DFT results

CdBe2Te3 (Cc), temperature: 300; GGA-PBEsol; c-axis lattice thermal conductivity at room temperature (BTE, PBEsol) 8.00 W/m·K